Ta3Pd2Zn in P4mm by HSE06 hybrid DFT → density of states within about 0.2 eV of the Fermi level 0.648 states/eV per atom